First-principles data

Q: What does HSE06 on r2SCAN+rVV10 geometries give for ZrO₂ (Pca2₁) doped with Ti at 6.25% of the cation sublattice ((111)-oriented film at -3% biaxial strain, single Zr₃₀Ti₂O₆₄ special quasirandom structure) (remark: not checked against measurements)?
A: The calculated band gap (counting any defect levels) is 4.77 eV.

Task: estimate the HSE06 on r2SCAN+rVV10 geometries result for Ca,Mo-codoped polar orthorhombic ZrO₂ (Pca2₁) with 3.12% Ca and 3.12% Mo on the cation sites (unstressed, one Zr₃₀CaMoO₆₄ SQS, uniform polarization inversion, SA-type oxygen displacement across the cation planes, Pbcm structure on the path).
Answer: calculated band gap (at the transition state) 3.15 eV

Q: What does HSE06 on r2SCAN+rVV10 geometries give for vacancy-compensated Sr-doped Pca2₁ ZrO₂, Sr on 3.12% of cation sites and vacancies on 1.56% of O sites ((111) film, equibiaxial strain +1%, one SQS realization (Zr₃₁SrO₆₃), lowest unconstrained path found for polarization switching in 32 f.u.)?
A: The calculated band gap (at the transition state) is 5.53 eV.

Q: What does HSE06 on r2SCAN+rVV10 geometries give for tetragonal (P42/nmc) ZrO2 with Be on 6.25% of the cation sites and compensating vacancies on 3.12% of the O sites (stress-free, one quasi-random Zr30Be2O62 cell) (remark: not checked against measurements)?
A: The calculated band gap (counting any defect levels) is 5.59 eV.